First-principles data

At the HSE06-D3//r²SCAN+rVV10 level, Si(OEt)4 adsorbed on bare Si(100), with buckled dimers (p(2×2)) (coverage 0.85 per nm², intact) (remark: the same calculation in r2SCAN+rVV10 missed its lab check; at best metastable, as a reacted form is lower in r2SCAN+rVV10) shows an electronic adsorption energy ΔE_ads, exothermic negative of -1.82 eV.